First-principles data

[PBEsol] Mg2Sc6C [Fm-3m], neutral missing magnesium atom (VMg), 36-site supercell (remark: doubtful: the average over energy may be far from the value at the Fermi level itself, and can even change the other way): density of states within about 0.4 eV of the Fermi energy = 1.185 states/eV per atom
[PBEsol] Ba2Au [I41/amd], nickel on the gold site (NiAu), on 1 of 8 sublattice sites: density of states within about 0.4 eV of the Fermi energy = 0.827 states/eV per atom